Calculated properties

When Sc5Al2Sb7 in C2/m is calculated with DFT (PBE), the energy of formation is -0.61 eV/atom.
When Cu1 Ga1 Sb2 Se5 in No. 156 is calculated with PBE+D3(BJ), the energy of formation is -0.26 eV/atom.
We ran DFT (PBEsol) on Co2 Fe3 Mn1 in No. 164 and found that its energy of formation is 0.05 eV/atom.
We ran DFT (PBEsol) on B1 N2 Sc1 in No. 156 and found that its energy of formation is -0.86 eV/atom.
We ran MACE-MPA-0 (machine-learned potential) on AuInS2 in C2/m and found that its energy of formation is -0.19 eV/atom.
When Al1 Ga1 O6 Sc2 in No. 8 is calculated with DFT (LDA), the energy of formation is -3.31 eV/atom.
We ran vdW-DF-C09 on CdMn3Te4 in P-3m1 (spins ferromagnetic) (remark: doubtful: it includes the strain energy of another functional's geometry) and found that its energy of formation is 0.05 eV/atom.
When PbFe2TiO6 in R3 is calculated with DFT (PBEsol), the energy of formation is -1.72 eV/atom.
We ran DFT (PBE) on C14 TiCr₂ and found that its energy of formation is -0.09 eV/atom.
When Al2 Ba1 O6 Zr1 in No. 123 is calculated with vdW-DF-C09, the energy of formation is -3.24 eV/atom.
We ran PET-OMAD-S+D3(BJ) (machine-learned potential) on Al1 B1 In1 N3 in No. 8 and found that its energy of formation is -0.75 eV/atom.
We ran DFT (PBEsol) on Ga1 In5 N5 Sb1 in No. 156 and found that its energy of formation is 0.01 eV/atom.